La2HgO2S2 [P42/nmc] was studied in r²SCAN, where its average La Bader charge equals 2.07 e, its average Hg Bader charge equals 0.49 e, its average O Bader charge equals -1.33 e and its average S Bader charge equals -0.98 e.
Within r²SCAN, La2Ir3PtP4 [P-4m2] is found to have an average La Bader charge of 1.62 e, an average Ir Bader charge of -0.58 e, an average Pt Bader charge of -0.52 e and an average P Bader charge of -0.24 e.
C14H14AgClN4O4 [P-1] was studied in r²SCAN+rVV10, where its average Ag Bader charge equals 0.60 e, its average C Bader charge equals 0.30 e, its average O Bader charge equals -1.06 e, its average N Bader charge equals -1.30 e, its average H Bader charge equals 0.10 e and its average Cl Bader charge equals 3.30 e.
Zn2Ga5Al2 [P-1] was studied in r²SCAN, where its average Zn Bader charge equals -0.12 e, its average Ga Bader charge equals -0.25 e and its average Al Bader charge equals 0.74 e.
Within r²SCAN+rVV10, CsRbHfSe3 [C2/c] is found to have an average Cs Bader charge of 0.81 e, an average Rb Bader charge of 0.80 e, an average Hf Bader charge of 2.05 e and an average Se Bader charge of -1.22 e.
C5H10N7NaO2 [P-1] was studied in r²SCAN+rVV10, where its average Na Bader charge equals 0.89 e, its average C Bader charge equals 0.71 e, its average O Bader charge equals -1.30 e, its average N Bader charge equals -0.70 e and its average H Bader charge equals 0.30 e.
Within r²SCAN+rVV10, Hf2TiSe6 [C2/m] is found to have an average Hf Bader charge of 2.07 e, an average Ti Bader charge of 1.75 e and an average Se Bader charge of -0.98 e.
C17H12N6O3S2 [C2/c] was studied in r²SCAN+rVV10, where its average C Bader charge equals 0.43 e, its average H Bader charge equals 0.10 e, its average O Bader charge equals -1.16 e, its average N Bader charge equals -0.93 e and its average S Bader charge equals 0.29 e.
Within r²SCAN, Cs11K3 [Immm] is found to have an average Cs Bader charge of 0.19 e and an average K Bader charge of -0.70 e.
Within r²SCAN, Ca2Ir [C2/m] is found to have an average Ca Bader charge of 1.23 e and an average Ir Bader charge of -2.46 e.
Within r²SCAN, La2PdAu3Al4 [P-4m2] is found to have an average La Bader charge of 1.60 e, an average Pd Bader charge of -1.56 e, an average Au Bader charge of -2.63 e and an average Al Bader charge of 1.56 e.
Within r²SCAN, Y3AgGeS7 [P63] is found to have an average Ag Bader charge of 0.23 e, an average Y Bader charge of 2.05 e, an average Ge Bader charge of 1.43 e and an average S Bader charge of -1.12 e.
SrIr2B2 [Fddd] was studied in r²SCAN, where its average Sr Bader charge equals 1.43 e, its average Ir Bader charge equals -0.79 e and its average B Bader charge equals 0.07 e.
Ti6MnSn2 [P-62m] was studied in r²SCAN, where its average Ti Bader charge equals 0.94 e, its average Mn Bader charge equals -2.31 e and its average Sn Bader charge equals -1.65 e.
Sr2In3Ge [Cm] was studied in r²SCAN, where its average Sr Bader charge equals 1.32 e, its average In Bader charge equals -0.51 e and its average Ge Bader charge equals -1.11 e.
Within r²SCAN, K5Pb24 [I-43m] is found to have an average K Bader charge of 0.74 e and an average Pb Bader charge of -0.15 e.
Within r²SCAN, Fe2Pt5Al [Pbam] is found to have an average Fe Bader charge of 0.96 e, an average Pt Bader charge of -0.83 e and an average Al Bader charge of 2.21 e.
Ba2MgAu2 [Ibam] was studied in r²SCAN, where its average Ba Bader charge equals 1.21 e, its average Mg Bader charge equals 1.33 e and its average Au Bader charge equals -1.88 e.
La2Pd3Al4Si [P-4m2] was studied in r²SCAN, where its average La Bader charge equals 1.53 e, its average Pd Bader charge equals -2.36 e, its average Al Bader charge equals 1.40 e and its average Si Bader charge equals -1.58 e.
Li3Cu2FeO6 [C2/m] was studied in r²SCAN+U, where its average Li Bader charge equals 0.90 e, its average Cu Bader charge equals 1.38 e, its average Fe Bader charge equals 1.88 e and its average O Bader charge equals -1.23 e.
CeNi5In [P63/mmc] was studied in r²SCAN, where its average Ce Bader charge equals 1.42 e, its average Ni Bader charge equals -0.34 e and its average In Bader charge equals 0.26 e.
TiZn3 [Pmmn] was studied in r²SCAN, where its average Ti Bader charge equals 1.30 e and its average Zn Bader charge equals -0.43 e.
Within r²SCAN, SrMgPtAg [R3m] is found to have an average Sr Bader charge of 1.39 e, an average Mg Bader charge of 1.49 e, an average Pt Bader charge of -2.00 e and an average Ag Bader charge of -0.87 e.
Within r²SCAN, MnNiCu2 [P4/mmm] is found to have an average Mn Bader charge of 0.69 e, an average Ni Bader charge of -0.29 e and an average Cu Bader charge of -0.20 e.
Within r²SCAN+U, Cs4K2CuSi2O8 [P42/mnm] is found to have an average Cs Bader charge of 0.85 e, an average K Bader charge of 0.84 e, an average Cu Bader charge of 1.03 e, an average Si Bader charge of 3.27 e and an average O Bader charge of -1.58 e.
YMnInSe3 [Cmcm] was studied in r²SCAN+rVV10, where its average Y Bader charge equals 1.93 e, its average Mn Bader charge equals 1.00 e, its average In Bader charge equals 0.67 e and its average Se Bader charge equals -1.20 e.
AgZn4 [Immm] was studied in r²SCAN, where its average Ag Bader charge equals -0.32 e and its average Zn Bader charge equals 0.08 e.
Within r²SCAN, LiBa2Ag4Al5 [Amm2] is found to have an average Li Bader charge of 0.84 e, an average Ba Bader charge of 1.22 e, an average Ag Bader charge of -1.34 e and an average Al Bader charge of 0.41 e.
Rb3BiCd2O6 [C2/m] was studied in r²SCAN, where its average Rb Bader charge equals 0.83 e, its average Bi Bader charge equals 2.46 e, its average Cd Bader charge equals 1.25 e and its average O Bader charge equals -1.24 e.
Within r²SCAN+rVV10, tetrachloro(2,2'-bipyridine)platinum(IV) (PtC10N2H8Cl4) [P-1] is found to have an average N Bader charge of -1.27 e, an average H Bader charge of 0.12 e, an average Pt Bader charge of 0.70 e, an average C Bader charge of 0.23 e and an average Cl Bader charge of -0.37 e.
β'-Mo9O26 was studied in r²SCAN+U, where its average Mo Bader charge equals 2.86 e and its average O Bader charge equals -0.99 e.
Within r²SCAN+rVV10, Ge5AsTe4 [I4/mmm] is found to have an average Ge Bader charge of 0.40 e, an average As Bader charge of -0.54 e and an average Te Bader charge of -0.36 e.